Calculated properties

According to DFT-r2SCAN, Hf3Zr3MnSn2 (space group P-62m) has a per-atom electron population of the occupied Sn(5s) states of 1.3, a Sn 5s-band center vs. E_F (occupied states) of -7.95 eV, a per-atom electron population of the occupied Sn(5p) states of 3.0 and a Sn 5p-band center vs. E_F (occupied states) of -2.82 eV.

According to DFT-r2SCAN, K2EuF6 (space group Immm) has a per-atom electron population of the occupied K(3p) states of 6.0, a VBM-referenced center of mass of the occupied K 3p partial DOS of -9.13 eV, a per-atom electron population of the occupied Eu(5d) states of 1.0, a VBM-referenced center of mass of the occupied Eu 5d partial DOS of -2.25 eV, a per-atom electron population of the occupied Eu(4f) states of 5.9 and a VBM-referenced center of mass of the occupied Eu 4f partial DOS of -1.54 eV.

According to DFT-r2SCAN, ScCoRh2C (space group P4/mmm) has a per-atom electron population of the occupied C(2p) states of 3.3 and a C 2p-band center vs. E_F (occupied states) of -6.10 eV.

At the DFT-r2SCAN level, FeCoRh2 (space group P4/mmm, No. 123) shows a per-atom electron population of the occupied Fe(3d) states of 6.4, a Fe 3d-band center vs. E_F (occupied states) of -3.85 eV, a per-atom electron population of the occupied Co(3d) states of 7.5, a Co 3d-band center vs. E_F (occupied states) of -3.24 eV, a per-atom electron population of the occupied Rh(4d) states of 8.4 and a Rh 4d-band center vs. E_F (occupied states) of -3.15 eV.

At the r2SCAN+rVV10 level, C14H16S4 (space group P-1, No. 2) shows a per-atom electron population of the occupied C(2p) states of 3.1, a per-atom electron population of the occupied H(1s) states of 0.7, a VBM-referenced center of mass of the occupied H 1s partial DOS of -6.54 eV, a per-atom electron population of the occupied S(3p) states of 3.9 and a VBM-referenced center of mass of the occupied S 3p partial DOS of -5.12 eV.

According to DFT-r2SCAN, TiFe4Au (space group F-43m) has a per-atom electron population of the occupied Ti(3d) states of 2.9, a Ti 3d-band center vs. E_F (occupied states) of -1.94 eV, a per-atom electron population of the occupied Fe(3d) states of 6.8, a Fe 3d-band center vs. E_F (occupied states) of -2.67 eV, a per-atom electron population of the occupied Au(5d) states of 9.6 and an Au 5d-band center vs. E_F (occupied states) of -5.36 eV.

According to DFT-r2SCAN, Ca5Ge3O (space group I4/mcm) has a per-atom electron population of the occupied Ge(4s) states of 1.7, a Ge 4s-band center vs. E_F (occupied states) of -7.51 eV, a per-atom electron population of the occupied Ge(4p) states of 3.9, a Ge 4p-band center vs. E_F (occupied states) of -1.22 eV, a per-atom electron population of the occupied O(2p) states of 5.4 and an O 2p-band center vs. E_F (occupied states) of -3.49 eV.

According to DFT-r2SCAN, CuSc2Se4 (space group Fd-3m) has a per-atom electron population of the occupied Cu(3d) states of 9.6, a Cu 3d-band center vs. E_F (occupied states) of -1.78 eV, a per-atom electron population of the occupied Sc(3d) states of 1.6, a per-atom electron population of the occupied Se(4p) states of 4.7 and a Se 4p-band center vs. E_F (occupied states) of -2.24 eV.

At the DFT-r2SCAN level, K(HF)(H2PO4) (space group P21/c, No. 14) shows a per-atom electron population of the occupied K(3p) states of 6.0, a VBM-referenced center of mass of the occupied K 3p partial DOS of -10.24 eV, a per-atom electron population of the occupied H(1s) states of 0.3, a VBM-referenced center of mass of the occupied H 1s partial DOS of -6.88 eV, a per-atom electron population of the occupied P(3p) states of 1.1 and a VBM-referenced center of mass of the occupied P 3p partial DOS of -4.89 eV.

According to DFT-r2SCAN, Y2RhPt3Al4 (space group P-4m2) has a per-atom electron population of the occupied Y(4d) states of 1.9, an Y 4d-band center vs. E_F (occupied states) of -2.66 eV, a per-atom electron population of the occupied Rh(4d) states of 8.5, a Rh 4d-band center vs. E_F (occupied states) of -2.74 eV, a per-atom electron population of the occupied Pt(5d) states of 9.0 and a Pt 5d-band center vs. E_F (occupied states) of -4.07 eV.

At the DFT-r2SCAN level, ZnB2S4O16 (space group P21/c, No. 14) shows a per-atom electron population of the occupied Zn(3d) states of 10, a VBM-referenced center of mass of the occupied Zn 3d partial DOS of -3.73 eV, a per-atom electron population of the occupied B(2p) states of 1.1, a VBM-referenced center of mass of the occupied B 2p partial DOS of -7.77 eV, a per-atom electron population of the occupied S(3p) states of 1.3 and a VBM-referenced center of mass of the occupied S 3p partial DOS of -6.60 eV.

At the DFT-r2SCAN level, GdFe2GeP (space group I4mm, No. 107) shows a per-atom electron population of the occupied Gd(5d) states of 2.3, a Gd 5d-band center vs. E_F (occupied states) of -3.18 eV, a per-atom electron population of the occupied Gd(4f) states of 7.1, a Gd 4f-band center vs. E_F (occupied states) of -5.34 eV, a per-atom electron population of the occupied Fe(3d) states of 6.8 and a Fe 3d-band center vs. E_F (occupied states) of -2.58 eV.

At the DFT-r2SCAN level, Hf2AgIn (space group P4/mmm) shows a per-atom electron population of the occupied In(5p) states of 2.3 and an In 5p-band center vs. E_F (occupied states) of -3.25 eV.

At the r2SCAN+rVV10 level, C4H10Cl3N2O2U (space group P-1) shows a per-atom electron population of the occupied U(5f) states of 3.2, a VBM-referenced center of mass of the occupied U 5f partial DOS of -0.13 eV, a per-atom electron population of the occupied C(2p) states of 2.7, a VBM-referenced center of mass of the occupied C 2p partial DOS of -7.83 eV, a per-atom electron population of the occupied O(2p) states of 4.9 and a VBM-referenced center of mass of the occupied O 2p partial DOS of -7.55 eV.

According to DFT-r2SCAN, Nb3V2W4 (space group P-3m1, No. 164) has a per-atom electron population of the occupied Nb(4d) states of 4.3, a Nb 4d-band center vs. E_F (occupied states) of -2.12 eV, a per-atom electron population of the occupied V(3d) states of 3.8, a V 3d-band center vs. E_F (occupied states) of -1.46 eV, a per-atom electron population of the occupied W(5d) states of 5.0 and a W 5d-band center vs. E_F (occupied states) of -2.06 eV.

According to r2SCAN+rVV10, Mg3MnTe4 (space group P-4m2, No. 115) has a per-atom electron population of the occupied Mn(3d) states of 5.4, a VBM-referenced center of mass of the occupied Mn 3d partial DOS of -2.50 eV, a per-atom electron population of the occupied Te(5s) states of 1.8, a VBM-referenced center of mass of the occupied Te 5s partial DOS of -10.08 eV, a per-atom electron population of the occupied Te(5p) states of 5.3 and a VBM-referenced center of mass of the occupied Te 5p partial DOS of -1.61 eV.

According to r2SCAN+rVV10, C3H7N3O4S (space group P21/c, No. 14) has a per-atom electron population of the occupied C(2p) states of 2.6, a VBM-referenced center of mass of the occupied C 2p partial DOS of -5.37 eV, a per-atom electron population of the occupied H(1s) states of 0.6, a VBM-referenced center of mass of the occupied H 1s partial DOS of -6.43 eV, a per-atom electron population of the occupied O(2p) states of 4.7 and a VBM-referenced center of mass of the occupied O 2p partial DOS of -3.75 eV.

At the DFT-r2SCAN level, Sr2Au4ZnGa3 (space group P-4m2, No. 115) shows a per-atom electron population of the occupied Au(5d) states of 9.6, an Au 5d-band center vs. E_F (occupied states) of -5.03 eV, a per-atom electron population of the occupied Zn(3d) states of 10, a Zn 3d-band center vs. E_F (occupied states) of -7.57 eV, a per-atom electron population of the occupied Ga(4s) states of 1.5 and a Ga 4s-band center vs. E_F (occupied states) of -6.37 eV.

At the DFT-r2SCAN level, Ca3RuN3 (space group P63/m, No. 176) shows a per-atom electron population of the occupied Ru(4d) states of 6.5, a Ru 4d-band center vs. E_F (occupied states) of -3.97 eV, a per-atom electron population of the occupied N(2p) states of 4.4 and a N 2p-band center vs. E_F (occupied states) of -3.76 eV.

At the r2SCAN+rVV10 level, Bi3O4F (space group C2/m, No. 12) shows a per-atom electron population of the occupied Bi(6s) states of 1.7, a VBM-referenced center of mass of the occupied Bi 6s partial DOS of -8.22 eV, a per-atom electron population of the occupied Bi(6p) states of 1.4, a VBM-referenced center of mass of the occupied Bi 6p partial DOS of -3.46 eV, a per-atom electron population of the occupied O(2p) states of 5.0 and a VBM-referenced center of mass of the occupied O 2p partial DOS of -2.34 eV.

According to DFT-r2SCAN, YAu2Ga (space group R-3m, No. 166) has a per-atom electron population of the occupied Y(4d) states of 2.1, an Y 4d-band center vs. E_F (occupied states) of -3.13 eV, a per-atom electron population of the occupied Au(5d) states of 9.6, an Au 5d-band center vs. E_F (occupied states) of -5.08 eV, a per-atom electron population of the occupied Ga(4s) states of 1.3 and a Ga 4s-band center vs. E_F (occupied states) of -6.57 eV.

According to DFT-r2SCAN, Ba2Au3Zn4Bi (space group P-4m2, No. 115) has a per-atom electron population of the occupied Bi(6s) states of 1.9, a Bi 6s-band center vs. E_F (occupied states) of -11.20 eV, a per-atom electron population of the occupied Bi(6p) states of 4.3 and a Bi 6p-band center vs. E_F (occupied states) of -2.98 eV.

According to DFT-r2SCAN, Sr2Mg16Al (space group R3m, No. 160) has a per-atom electron population of the occupied Al(3p) states of 3.6 and an Al 3p-band center vs. E_F (occupied states) of -2.08 eV.

At the DFT-r2SCAN level, W2RhPt6 (space group C2/m, No. 12) shows a per-atom electron population of the occupied W(5d) states of 4.8, a W 5d-band center vs. E_F (occupied states) of -3.38 eV, a per-atom electron population of the occupied Rh(4d) states of 8.2, a Rh 4d-band center vs. E_F (occupied states) of -2.82 eV, a per-atom electron population of the occupied Pt(5d) states of 8.9 and a Pt 5d-band center vs. E_F (occupied states) of -3.87 eV.